PBE0-D3(BJ)/SMD//B3LYP-D4 with no outer waters gives the aqueous-phase ligand exchange equilibrium [Al(H₂O)₆]³⁺ + C₂H₆O₂ ⇄ [Al(C₂H₆O₂)(H₂O)₅]³⁺ + H₂O (ligand, in any protonation state: ethylene glycol) (remark: the same calculation in ωB97M-V/SMD missed its lab check; the method's mean absolute error on like measurements is 8.8 log units) a log K for binding at 25 °C of 1.4.

ωB97M-V//ωB97X-D3(BJ) gives the gas-phase dissociative ionization e⁻ + TaBr → Ta + Br⁺ + 2 e⁻ (remark: not checked against measurements; includes a large, rough spin-orbit shift; a ground state's spin is unsure; an atom's spin-orbit lowering may be too small) an E_th (thermochemical, 0 K) of 15.19 eV.

RPBE//r2SCAN+rVV10 predicts that the etch reaction AlF3(s) + 2 Hacac(g) → AlF(acac)2(g) + 2 HF(g) of crystalline AlF₃ [R-3c] (remark: only r2SCAN+rVV10 has a lab check's verdict) has an energy of the overall reaction per atom removed of 1.30 eV.

scalar-relativistic MP2 gives an isolated neutral Li–Ne atom pair (lowest electronic state found, classical scattering, repulsive part of the potential, vs. center-of-mass energy) (remark: not checked against measurements) a momentum-transfer cross section at 100 eV of 1.18 Å², a momentum-transfer cross section at 300 eV of 0.468 Å², a momentum-transfer cross section at 1000 eV of 0.150 Å² and a momentum-transfer cross section at 3000 eV of 0.0455 Å².

ωB97M-V//ωB97X-D3(BJ) gives neutral loss of SH on electron ionization of gaseous Si(SH)₄ (products: Si(SH)₃⁺ + SH + 2 e⁻) (remark: not checked against measurements) an E_th (thermochemical, 0 K) of 10.33 eV.

ωB97M-V/C-PCM//B3LYP-D4 gives HF₂⁻-mediated Mo–O bond scission in the MoO₃ model cluster MoO₂(OH)-OMoO₂OH in water (3 added explicit waters, c(etchant) = 1 mol/L, via initial addition of the new group to the metal) (remark: this method missed its lab check; in ωB97M-V/SMD it lies below a neighboring minimum, so is no barrier from that side; includes the metal's uptake of water; the metal may hold too few waters; forms with a further bridge, which can be much lower, were left out) a free energy at 25 °C of the third activated complex (cleavage of the Mo-O bond) with the separated reactants taken as zero of -26.6 kJ/mol.

rev-vdW-DF2 predicts that CH₃C(CH₂)CH₃ on Al/Co-terminated CoAl(110) has a nearest-neighbour C_ads–Co_surf distance of 2.07 angstrom, a nearest-neighbour C_ads–Al_surf distance of 2.27 angstrom, a nearest-neighbour H_ads–Co_surf distance of 1.79 angstrom, a d(C–H) in the adsorbate of 1.16 angstrom and a maximum C-C bond length within the adsorbate of 1.52 angstrom.

HSE06 gives nitrogen substituting for oxygen in amorphous Ga₂O₃ (oxygen position formerly bound to four gallium atoms at 1.86, 1.94, 2.05 and 2.08 Å, Fermi level at the bottom of the conduction band, relative to half a molecule each of N₂ and O₂) (remark: a learned potential made the glass; not checked against measurements, and a related check on crystals missed; one site in one model) a ΔE_f (charge +1) of 5.82 eV and a ΔE_f (charge -1) of 3.07 eV.

HSE06 gives interstitial H near the interface of Si3N4 on the polar faces of Al0.25Ga0.75N (5.0 Å into the amorphous Si3N4 from interface 1, the metal face, (0001), of Al0.25Ga0.75N against Si3N4, bonded to 1 N at charge +1, bonded to 1 Si at charge -1) (remark: one site in one model; a metastable level; this method missed its lab check; includes rebonding) an ε_vert(0→-1) − E_VBM(Al₀.₂₅Ga₀.₇₅N) of 2.89 eV, a relaxation energy after the vertical transition from charge 0 to -1 of 1.34 eV, an ε_vert(-1→0) − E_VBM(Al₀.₂₅Ga₀.₇₅N) of 0.60 eV, a relaxation energy after the vertical transition from charge -1 to 0 of 0.96 eV and a total mass-weighted displacement, 0/-1 of 2.9 amu^½ Å.

PBEsol predicts that HfO₂:In,Nb (12.5 and 12.5 cat%, respectively) in the monoclinic P21/c phase (fully relaxed Hf₂₄In₄Nb₄O₆₄ supercell, one special quasi-random structure) (remark: not checked against measurements) has a relative energy (polar Pca2_1 phase = 0) of -46.1 meV per formula unit.

rev-vdW-DF2 gives the reaction cyclo[CH2CH2CH2CH2CH2]* → cyclo[CH2CH2CH2CH2CH]* + H* on Ru(10-11) (remark: not checked against measurements) a reaction energy relative to isolated adsorbed species, without coadsorbate interactions of -0.48 eV.

ωB97M-V//ωB97X-D3(BJ) predicts that gaseous Al(OSiH3) (name: (siloxo)aluminium) has a proportion of Al 3s character in the vertically ionised molecular orbital of 73 %, a proportion of Al 3p character in the vertically ionised molecular orbital of 13 %, a proportion of O 2p character in the vertically ionised molecular orbital of 6 % and an RMS radius of the orbital vacated by vertical ionization of 1.6 angstrom.

r2SCAN+rVV10 gives the etch step H2O2(g) → H2O (near the surface, with no covalent bond to it) + O (on its neighbour Ge and a further Si), with the surface's Ge-Si parted (the first reaction of H2O2 near the Si-Ge back bond of (*Ge)(*Si)(*SiH)SiH; Ge in place of one of the site's Si neighbours) on dimer-reconstructed Si(100)-(2×1) surface with each dimer atom capped by one H (surface unit cell of 1.18 nm²) (remark: this method missed its lab check on barriers; another bond may react more easily) an energy barrier from the adsorbed state of 0.72 eV, a transition-state energy relative to the separated reactants of 0.44 eV, a reverse barrier of 4.65 eV and an effective activation energy E_a,eff (largest uphill climb from any state to a later one) of 0.72 eV.

r2SCAN-D4//ωB97X-D3(BJ) predicts that gaseous AsCl2(NCO) (name: dichloro(isocyanato)arsine) (remark: not checked against measurements) has a first vertical ionization energy of 10.66 eV, an adiabatic ionization energy of 10.02 eV, an adiabatic electron affinity (AEA) of 1.97 eV and an anion VDE of 3.62 eV.

HSE06 predicts that an Au-on-C substitution (AuC) in 4H-SiC (site 2b, first coordination shell 4 × Si, average site–Si distance 1.88 Å) (remark: spin-orbit coupling matters here, and is left out; less sure for a partly filled d or f shell; the host's gap may be too narrow) has a (3+/2+) charge transition level above the VBM of 1.08 eV, a (3+/2+) charge transition level below the CBM of 2.06 eV, a (2+/+) charge transition level above the VBM of 1.57 eV, a (2+/+) charge transition level below the CBM of 1.57 eV, a (+/0) charge transition level above the VBM of 2.27 eV and a (+/0) charge transition level below the CBM of 0.87 eV.

r2SCAN on r2SCAN+rVV10 geometries predicts that a surface Ti atom (bonded to 5 Si, and to O of the adsorbate; level with the adsorbate-free surface's top heavy atom) beside reacted O2 (split into 2 × O (on Si and Ti)) on pristine (001) facet of C54-type TiSi₂ (adsorbed at a surface density of 0.64 × 10¹⁴ per cm²) (remark: the thin slab distorts; the surface is metastable, as it has a lower form; other products may be lower) has a ground-state Bader charge of Ti of 1.45 e and a q_Bader(Ti) with the core hole (hole charge included) of 1.05 e.

r2SCAN predicts that an O atom (bonded to 1 In and 3 Zn; 2.71 Å from the defect) at interstitial H (charge -1; as a hydroxyl; nearest metals Zn at 2.5 Å, Zn at 2.5 Å, In at 2.5 Å, Zn at 2.6 Å and Zn at 2.8 Å) in amorphous In-Zn mixed oxide with a molar In-to-Zn ratio of 1:2 (remark: such values missed their lab check; a learned potential made the glass; metals trap two of the electrons, and in HSE06 such forms are almost never as stable as charge +1) has a ¹⁷O quadrupole coupling constant (C_Q) of -1.89 MHz and a quadrupolar asymmetry of 0.37.

r2SCAN gives an In atom (bonded to 6 O; 3.34 Å from the defect) at interstitial H (charge -1; as H on metal; nearest metals Zn at 1.6 Å, Zn at 1.8 Å, In at 2.9 Å, Zn at 3.0 Å and In at 3.3 Å) in a-InGaZnO (In:Ga:Zn = 1:1:4) (remark: not checked against measurements; a learned potential made the glass; usually not the lowest form at this charge; without the cell's charged background, about 0.2 eV higher per unit of positive charge; with the core hole its sign may differ) an initial-state In 1s core-level binding energy shift relative to the In average in the defect-free film of 0.19 eV and a defect-induced initial-state shift in the In 1s binding energy of the same atom of -0.12 eV.

r2SCAN+rVV10 predicts that polar orthorhombic (Pca21) HfO2 with Mg on 3.12% of the cation sites and compensating vacancies on 1.56% of the O sites (stress-free, one quasi-random Hf31MgO63 cell, single domain, axis 1 the long one and 3 along the polarization as counted from fluorite) (remark: not checked against measurements) has a 33 component of the piezoelectric strain tensor d of -1.8 pm/V, a 31 component of the piezoelectric strain tensor d of -2.4 pm/V, a 32 component of the piezoelectric strain tensor d of -2.0 pm/V, a 15 component of the piezoelectric strain tensor d of -2.5 pm/V, a 24 component of the piezoelectric strain tensor d of 6.6 pm/V and a d33,f piezo coefficient of a clamped thin film (c-axis direction) of -3.11 pm/V.

optB88-vdW on rev-vdW-DF2 geometries predicts that an ordered monolayer of the thiol C11H25NS (R-SH → RS* + ½ H2, R = 11-aminoundecyl) on pristine (111) facet of Cu (packing density 5.21 molecules/nm², 2 per supercell) (remark: this kind of calculation missed its lab check; without the metal adatoms that real thiolates bind; such changes were mostly too negative; noisy by about 0.05 eV) has a work function change upon coating of -1.00 eV.

HISS predicts that V_O defect in the interface region of Al₂O₃ on Al₀.₂₅Ga₀.₇₅N(0001) (0.8 Å from the Ga-face Al₀.₂₅Ga₀.₇₅N (0001) interface (interface 1) into the amorphous Al₂O₃) (remark: one site in one model; a metastable level in HSE06; the same calculation in HSE06 missed its lab check) has a (+1/0) charge transition level above the VBM of Al₀.₂₅Ga₀.₇₅N of 2.85 eV.

transition-state theory on HSE06-D3(BJ)//r2SCAN+rVV10 predicts that the reaction O-H* + MoO2Cl2 → O-MoO2Cl* + HCl at a full inhibitor layer of hexanethiol (bound by HexSH + OH* → C6H13S* + H2O; 4.5 per nm²), less one molecule per cell, on a-Al₂O₃ with an OH site density of 7.2 sites/nm² (lateral cell area 1.11 nm², under 10 Pa of gas) (remark: not checked against measurements; from a constrained structure, not a true saddle; one patch of a glass that a learned potential made; the slab has a lower form; with estimated vibrations) has a log10 of the rate constant from the adsorbed state in s⁻¹ at 400 °C of 5.2.

harmonic transition-state theory on RPBE//rev-vdW-DF2 gives AlI* → Al* + I* on Mo(110) a decadic logarithm of the forward rate coefficient in s⁻¹ at 200 °C of 12.0, a decadic logarithm of the forward rate coefficient in s⁻¹ at 300 °C of 12.0, a decadic logarithm of the forward rate coefficient in s⁻¹ at 400 °C of 12.1, a log10(k_rev/s⁻¹) at 300 °C, per site at unit coverages of 8.2 and a log10 of the reactive uptake coefficient per gas-surface collision at T = 300 °C of 0.0.

scalar-relativistic CCSD(T) predicts that an isolated neutral Ne–Hf atom pair (lowest potential curve found, separated-atom asymptote set to zero) (remark: not checked against measurements; lacks spin-orbit coupling, which matters here) has a pair interaction energy at an interatomic distance of 1 Å of 75.52 eV, a pair interaction energy at an interatomic distance of 1.1 Å of 49.12 eV, a pair interaction energy at an interatomic distance of 1.2 Å of 31.94 eV, a pair interaction energy at an interatomic distance of 1.3 Å of 20.69 eV, a pair interaction energy at an interatomic distance of 1.4 Å of 13.40 eV and a pair interaction energy at an interatomic distance of 1.5 Å of 8.748 eV.

RPBE + a Boltzmann size-effect model predicts that Ni₅Al₃ [Cmmm] (averaged over crystal orientations, single-crystalline, specularity p = 0, a axis shorter than b) (remark: not checked against measurements; its bulk resistivity comes from a calculation that missed its lab check) has a film resistivity ρ at t = 5 nm, T = 295 K of 28.7 uOhm cm, a film resistivity ρ at t = 10 nm, T = 295 K of 22.2 uOhm cm, a film resistivity ρ at t = 20 nm, T = 295 K of 18.7 uOhm cm and a film resistivity ρ at t = 50 nm, T = 295 K of 16.7 uOhm cm.

r2SCAN+rVV10 gives tetragonal (P42/nmc) Hf0.5Zr0.5O2 with Ga on 12.5% of the cation sites and compensating vacancies on 3.12% of the O sites (clamped to the polar phase's (111) plane at -2% biaxial strain, in its own lowest orientation, one quasi-random Hf14Zr14Ga4O62 cell) (remark: the tetragonal cell is distorted, and is tetragonal only on average) an average effective coordination number of Ga of 4.1, a mean bond length of gallium atoms of 1.889 angstrom, an average effective coordination number of Hf of 6.6, a mean bond length of hafnium atoms of 2.123 angstrom, an average effective coordination number of Zr of 6.8 and a mean bond length of zirconium atoms of 2.145 angstrom.

PBEsol on HSE06 geometries gives a vacancy of Zn in InGaZnO4 [P2/m] (Ga and Zn ordered in rows, charge -1, spin 1/2, about Cs symmetry, nucleus: In with 6 O at 2.14 to 2.21 Å, 3.98 Å from the atom with the most spin) (remark: this charge is never the stable one) a ¹¹⁵In nuclear quadrupole coupling constant of 150 MHz and a Voronoi spin population of the atom of 0.000 electrons.

LAK predicts that Ti₃B₄ [Immm] (remark: not checked against measurements) has a ballistic conductance per unit area across the (111) plane of 0.605 ×10¹⁵ S/m² and a mean ballistic G/A, averaged over all planes of 0.528 ×10¹⁵ S/m².

r2SCAN+rVV10 predicts that an adsorbed Mo monomer on two Mo monolayers grown pseudomorphically on Ta(110) (remark: this method missed its lab check on metal adatoms; the added element's arrangement is assumed) has an E_ads (vs. isolated atom, negative = bound) of -4.603 eV.

r2SCAN+rVV10 gives a slab model of the orthorhombic Pca21 HfO₂ (011) surface (free-standing, 8 cation layers) ([001] polar axis, 1×2 in-plane supercell, 1 extra O²⁻ on the positive surface and 1 missing from the negative surface per 74 Å²) (remark: not checked against measurements) a cation layer 1–2 spacing (numbering from the +P face) of 1.478 angstrom, a cation layer 2–3 spacing (numbering from the +P face) of 1.868 angstrom, a cation layer 3–4 spacing (numbering from the +P face) of 1.725 angstrom, a cation layer 4–5 spacing (numbering from the +P face) of 1.801 angstrom, a cation layer 5–6 spacing (numbering from the +P face) of 1.743 angstrom and a cation layer 6–7 spacing (numbering from the +P face) of 1.869 angstrom.

RPBE at r2SCAN's lattice gives H at an interstitial site (Hᵢ) in β-Si₃N₄ [P6₃/m] (charge -1, Cs symmetry, local vibrational mode: the 2nd highest of 3) a harmonic vibrational frequency of 1745 cm-1.

ωB97M-V//ωB97X-D3(BJ) predicts that Ru(O)H⁺ → O⁺ + RuH in the gas phase (remark: not checked against measurements; a ground state's spin is unsure) has a dissociation energy at 0 K of 9.47 eV.